Simulation summary

Within PBEsol+DMFT, tetragonal MnPd6Ni (space group P4/mmm) is found to have a maximum dynamically screened moment of a d shell in the paramagnetic state of 4.163 μ_B and a largest equal-time local magnetic moment of any d shell of 4.238 μ_B.
Within PBEsol+DMFT, the (100) surface of MgMnP (space group P4/nmm) (9.3 Å film) is found to have a maximum dynamically screened moment of a d shell in the paramagnetic state of 3.298 μ_B and a largest equal-time local magnetic moment of any d shell of 3.479 μ_B.